DFT results

[r2SCAN meta-GGA] tetragonal Sc2ZrAg (space group P4/mmm, tetragonal): resistivity × MFP, worst axis = 16.0 ×10⁻¹⁶ Ω m²